Calculated properties

Compound & Space group & System & Theory & Remark & Result \\
\hline
Sc4AlN3 & P63/mmc & - & BEEF-vdW & - & density of states N(E) averaged over approximately EF ± 0.4 eV 0.268 states/eV per atom \\
TiAl3 & I4/mmm & V substituting for Ti (site 1 of 2), 25% V & r²SCAN+D3(BJ)-ATM & - & density of states N(E) averaged over approximately EF ± 0.4 eV 0.374 states/eV per atom \\
TiCuAl & P-6m2 & neutral Ti vacancy, 36-atom cell & r²SCAN+rVV10 & - & density of states N(E) averaged over approximately EF ± 0.4 eV 0.710 states/eV per atom \\
CrAlZr6O2 & Amm2, No. 38 & - & HSE12s & - & density of states N(E) averaged over approximately EF ± 0.4 eV 0.549 states/eV per atom; enthalpy of mixing ΔH_mix from the Cmcm end members Zr3AlO and Zr3CrO 9.755 meV/atom \\
B11 TiAg & P4/nmm & - & r²SCAN+SOC & - & density of states N(E) averaged over approximately EF ± 0.4 eV 0.514 states/eV per atom \\
NiLaN & P4_2/mmc, No. 131 & phosphorus on the nitrogen site, 1 in every 8 substituted & r²SCAN+rVV10 & - & density of states N(E) averaged over approximately EF ± 0.4 eV 0.479 states/eV per atom \\
NbRu2Al & Fm-3m & Mo substituting for Al, 1 in 8 & WC & - & density of states N(E) averaged over approximately EF ± 0.4 eV 0.340 states/eV per atom \\
A15 AuTi3 & - & - & rMS-RPBEl & - & density of states N(E) averaged over approximately EF ± 0.4 eV 1.033 states/eV per atom \\
Zn3Sr4Si & Pmm2, No. 25 & - & HSE06 & - & density of states N(E) averaged over approximately EF ± 0.4 eV 0.579 states/eV per atom \\
Pd14MnW & P4/mmm, No. 123 & neutral antisite tungsten on the palladium sublattice (site 3 of 5), calculated in a cell of 32 atoms & r²SCAN & - & density of states N(E) averaged over approximately EF ± 0.4 eV 0.786 states/eV per atom; spin polarization near the Fermi level 0.18 %; cell spin magnetic moment 8.407 μB; largest on-site spin moment 4.253 μB \\
Ge10SiC & Cm, No. 8 & neutral germanium vacancy (site 2 of 10), calculated in a cell of 36 atoms & GFN1-xTB (tight binding) & doubtful: the average over energy may be far from the value at the Fermi level itself, and can even change the other way & density of states N(E) averaged over approximately EF ± 0.4 eV 0.212 states/eV per atom \\
ordered Hf0.5Ti1.5C & P6_3/mmc, No. 194 & - & vdW-DF3-opt1 & - & density of states N(E) averaged over approximately EF ± 0.4 eV 0.650 states/eV per atom \\